Computed values

## CoPd2 in Immm
BEEF-vdW results
net magnetic moment μ: 0.88 Bohr magnetons per atom

## Al3Mo5(0 0 1) surface in I4/mcm, film thickness 11.1 Å
r²SCAN results
DOS within ~0.2 eV of E_F: 0.639 states/eV per atom

## CuTi3Zn2 in P4/mmm, Cu_Zn (q = 0), 24-atom simulation cell, with respect to the elemental phases
PBEsol results
ΔE_f: 0.41 eV

## Na2O3Te in P21/c, P_O (site 3 of 3), 1/24 substitution
HSE06 results
a: 5.020 Å
b: 10.46 Å
lattice constant c: 7.022 Å
d_avg (doped site to nearest atom): 2.391 Å
volumetric strain based on volume per atom: 4.739 %

## CaPd4Zn2 in I4/mmm
r²SCAN results
D_calc: 8.597 g/cm^3
mean nearest-neighbour distance: 2.682 Å
a: 6.606 Å
lattice constant c: 5.280 Å
avg. distance from Pd to its 11 NNs: 2.825 Å

## Bi2Se3 in R-3c
r²SCAN results
a: 7.430 Å
lattice constant c: 19.75 Å

## pyroxene-type BiGaO3, Zr_Bi, 1/8 substitution
TASK results
total magnetization of the cell: 1 μB
maximum spin magnetic moment on a single atom: 0.350 μB

## RhSnY2(1 0 0) surface in P21/m, film thickness 17.4 Å
HSE06 results
electron work function: 3.82 eV

## NiRuScSi2 in I-4m2, V_Ni (q = 0), 25-atom simulation cell
r2SCAN+rVV10 results
DOS within ~0.4 eV of E_F: 0.481 states/eV per atom

## tetragonal Si3Ta5, Sn_Ta (11-fold site), x_Sn = 5%
r²SCAN results
a: 6.545 Å
lattice constant c: 11.92 Å
mean distance between the dopant and its 11 nearest neighbours: 2.916 Å
volumetric strain based on volume per atom: 1.045 %

## Al5Ga6InZn4 in C2/m
MACE-MPA-0 (machine-learned potential) results
K_0: 60 GPa

## Pd2CuIn in P3m1, Li substituting for Pd (next to 3 In and 9 Pd), 25% Li
PBEsol results
DOS within ~0.4 eV of E_F: 0.488 states/eV per atom